Ra4Cu2Sc2O9 (space group Fmmm) / DFT (r2SCAN) / θ_CW -335 K
calcium manganese nitride (Ca2MnN3) (space group Cmce) / DFT (r2SCAN) / θ_CW -130 K
CaCuCrS3 (space group P21/m) / DFT (r2SCAN) / θ_CW 150 K
layered perovskite Sr2RuO4 (space group I4/mmm) / DFT (r2SCAN) / θ_CW 319 K